Calculated properties

formula & case & method & remark & electron affinity [eV] \\
\hline
SnSSe & two-dimensional (2D) nanosheet & GGA-PBEsol & doubtful & 5.39 \\
BSb & two-dimensional (2D) nanosheet & HSEsol & - & 4.20 \\
GeBi2STe3 & sheet & RPBE & doubtful & 4.73 \\
ZrS$_2$ & two-dimensional (2D) nanosheet & GGA-PBE & - & 5.27 \\